1. amorphous HfO2 with 6.7 OH per nm², reaction O-H* + Hf(MeCp)2Me(OMe) → O-Hf(MeCp)2Me* + MeOH (Hf(MeCp)2Me(OMe) = methoxo(methyl)bis(methylcyclopentadienyl)hafnium) at a full inhibitor layer of ethanol (bound by EtOH + OH* → C2H5O* + H2O; 5.9 per nm²), 1.19 nm² cell: optB88-vdW//r2SCAN+rVV10 (remark: not checked against measurements; a surface atom is drawn up, over an unknown barrier; one patch of a glass that a learned potential made) reaction energy from the separated reactants to the adsorbed products 0.96 eV
2. amorphous SiO2 with 4.1 OH per nm², H2 adsorbed on a full inhibitor layer of (dimethylamino)dimethyl(octyl)silane (bound by SiMe2(nOct)(NMe2) + H* → SiC10H23* + C2H7N; 2.8 per nm²), 1.45 nm² cell: ωB97M-V//r2SCAN+rVV10 (remark: r2SCAN+rVV10 missed its lab check on layers' densities and losses; one patch of a glass that a learned potential made; the reference surface relaxed to a lower form; the slab has a lower form) molecular adsorption energy (negative if bound) -0.11 eV
3. clean copper (111) surface, reaction [C4H9S]* + Hf(MeCp)2Me2 → Me* + [C4H9S]Hf(MeCp)2Me (Hf(MeCp)2Me2 = dimethylbis(methylcyclopentadienyl)hafnium) at a full inhibitor layer of butanethiol (bound by BuSH → C4H9S* + ½ H2; 6.1 per nm²), 1.48 nm² cell, gas at 10 Pa: transition-state theory on rev-vdW-DF2//r2SCAN+rVV10 (remark: not checked against measurements; a structure isn't fully relaxed; a surface atom is drawn up, over an unknown barrier; an inhibitor lifts off the surface, over an unknown barrier; from a constrained structure, not a true saddle; its electronic state is in doubt; the final products' energy is unknown; with estimated vibrations) log10 of the site-normalized net reaction rate in s⁻¹ at 150 °C, with competing channels neglected -41.1, log10 of the site-normalized net reaction rate in s⁻¹ at 250 °C, with competing channels neglected -33.7, log10 of the site-normalized net reaction rate in s⁻¹ at 350 °C, with competing channels neglected -28.7
4. amorphous Al$_2$O$_3$ with 7.2 OH/nm², MoCl5 adsorbed on a full inhibitor layer of FC6H4NH2 (bound by FC6H4NH2 + OH* → C6H5NF* + H2O; 3.6 per nm²), 1.11 nm² cell: transition-state theory on HSE06-D3(BJ)//r2SCAN+rVV10 (remark: not checked against measurements; one patch of a glass that a learned potential made; the adsorbed precursor is ionized, so this holds only at about one per cell; the slab has a lower form; with estimated vibrations) Arrhenius desorption activation energy of the intact molecule at 400 °C 1.25 eV, log10 k$_{des}$ (k$_{des}$ in s⁻¹) for desorption of the intact molecule at 250 °C 4.5, log10 k$_{des}$ (k$_{des}$ in s⁻¹) for desorption of the intact molecule at 400 °C 7.2, log10 k$_{des}$ (k$_{des}$ in s⁻¹) for desorption of the intact molecule at 550 °C 8.9
5. bare (100) face of TiN, reaction [C6H5N]H* + Si2Cl6 → [C6H5N]Si(SiCl3)Cl2* + HCl at a full inhibitor layer of aniline (bound by aniline → C6H6N* + ½ H2; 4.5 per nm²), less one molecule per cell,, 1.78 nm² cell: r2SCAN+rVV10 (remark: not checked against measurements; from a constrained structure, not a true saddle) energy of the transition state with respect to the separated reactants 0.91 eV, barrier height measured from the adsorbed state 1.46 eV
6. clean tungsten (110) surface, reaction [C2H6N]* + MoO2Br2 → Br* + [C2H6N]MoO2Br* at a full inhibitor layer of bis(dimethylamino)dimethylsilane (bound by SiMe2(NMe2)2 → SiC4H12N* + C2H6N*; 1.3 per nm²), 1.48 nm² cell: rev-vdW-DF2//r2SCAN+rVV10 (remark: not checked against measurements) energy of the transition state with respect to the separated reactants -3.14 eV, reaction energy from the separated reactants to the adsorbed products -3.85 eV, reaction energy between isolated reactants and isolated products -0.60 eV
7. clean ruthenium (0001) surface, reaction Ru(tmm)(CO)3 → C7H5O3Ru* + H* (by C-H scission; Ru(tmm)(CO)3 = tricarbonyl(trimethylenemethane)ruthenium) at a full inhibitor layer of (dimethylamino)dimethyl(octyl)silane (bound by SiMe2(nOct)(NMe2) → SiC12H28N* + ½ H2; 1.9 per nm²), less one molecule per cell,, 1.57 nm² cell: r2SCAN+rVV10 (remark: the reference layer relaxed to a lower form) Bader charge of the reacting C atom at the transition state -0.37 e, Bader charge of the reacting H atom at the transition state -0.04 e